Formula; Space group; System; Method; Density of states within about 0.4 eV of the Fermi level [states/eV per atom]
monoclinic RuPd3Si2Ge2; Pm, monoclinic; -; revTPSS; 0.303
Sc5Si3; P63/mcm; Ta substituting for Sc (8-fold site), 1 in 30; GGA-PBEsol; 0.715
trigonal Rh2Cu; P-3m1, trigonal; neutral Cu on the Rh site (Cu_Rh), simulation box of 27 atoms; GGA-PBEsol; 1.183
orthorhombic MgAg2Ga5; Pbam, orthorhombic; -; HISS; 0.276